At the r2SCAN level, Ru4Al3B2 (space group P4/mmm) shows a density of 7.99 g/cm³, an energy above competing phases of -51 meV/atom, a cohesive energy of 6.01 eV/atom and a states at Fermi level of 0.25 per eV per atom.
At the a test of r2SCAN+rVV10's magnetic order (no splitting calculated) level, V2SI2 (space group I4/mmm) shows a mean altermagnetic splitting in HSE06 of 0.000 eV.
According to r2SCAN, LuHf2TaO8 (space group P2/c) has a calculated least direct gap of 4.86 eV.
According to PBE, FeCo3Rh4 (space group Im-3m) has a largest atomic moment of 3.18 μB, a magnetisation of 1.50 T, a size of the spin polarisation at Fermi level of 84 % and a lead of parallel spins over the best other order of 35 meV per magnetic atom.
According to r2SCAN+D4, ZrTe4Cl4 (space group Cm) has a density of 4.42 g/cm³, an energy above competing phases of 149 meV/atom and a states at Fermi level of 0.22 per eV per atom.
According to HSE06, Ra2BiTaO6 (space group R-3m) has a net magnetic moment of 0.0 μB per atom.
According to HSE06, hafnium oxide (HfO2) (space group C2/c) has a calculated band gap of 5.9 eV. Experiment gives HfO2 (monoclinic, P21/c) a band gap of 5.8 eV.
According to r2SCAN+rVV10, NaTiF4 (space group P2_1/c) has a net magnetic moment of 0.0 μB per atom.
According to r2SCAN, Li3Ga(BO3)2 (space group P-1) has a density of 2.97 g/cm³, an energy above competing phases of 14 meV/atom and a cohesive energy of 5.52 eV/atom.
At the PBEsol level, AgAu2RhO4 (space group C2/m) shows a volume of 14 Å³ per atom.
According to rev-vdW-DF2, cesium tin fluoride (CsSnF3) (space group R-3) has a net magnetic moment of 0.0 μB per atom.
According to r2SCAN, ScCoIr2B2 (space group Cmmm) has a volume of 12 Å³ per atom.
According to PBEsol, YFeSi (space group P4/nmm) has a calculated band gap of 0.0 eV.
At the r2SCAN level, Fe8AlGe3 (space group Pmm2) shows a largest atomic moment of 2.82 μB, a magnetisation of 1.51 T, a size of the spin polarisation at Fermi level of 45 % and a lead of parallel spins over the best other order of 33 meV per magnetic atom.
According to HSE06, TlI7 (space group P4/mbm) has a calculated least direct gap of 1.53 eV.
According to r2SCAN+rVV10, CsCuHgSe2 (space group I-4m2) has a volume of 27 Å³ per atom.
According to PBE, V7B6S6 (space group R-3) has a shear modulus of 111 GPa and a Young's modulus of 262 GPa.
At the r2SCAN+U level, iron(III) fluoride (FeF3) (space group P4_332) shows a net magnetic moment of 0.0 μB per atom.
At the r2SCAN level, LaB3O6 (space group P21) shows a shear modulus of 113 GPa and a Young's modulus of 275 GPa.
According to r2SCAN+rVV10, wurtzite HgTe (space group P63mc) has a net magnetic moment of 0.0 μB per atom.
At the r2SCAN level, Rb3TlF6 (space group P2_1/c) shows a net magnetic moment of 0.0 μB per atom.
At the r2SCAN+rVV10 level, NaMgAs (space group F-43m) shows a calculated band gap of 1.6 eV.
At the r2SCAN level, ZrNi2P2 (space group I4/mmm) shows a net magnetic moment of 0.0 μB per atom.
At the r2SCAN+rVV10 level, RhTeCl (space group P2/m) shows a volume of 24 Å³ per atom.